Lu4N2O3 [C2/m] was studied in PBEsol, where its orientationally averaged effective hole mass (harmonic average) equals 2.173 m₀, its G_VRH equals 68.18 GPa, its E_Hill equals 175.0 GPa, its Poisson's ratio from the Hill-averaged bulk and shear moduli equals 0.283 and its longitudinal acoustic velocity (polycrystalline average) equals 4.740 km/s.
Within r²SCAN, InScSe₂ [R3̄m] is found to have an orientationally averaged effective hole mass (harmonic average) of 0.207 m₀, a G_VRH of 26.63 GPa, an E_Hill of 66.83 GPa, a C11 of 84.60 GPa and a C12 of 23.13 GPa.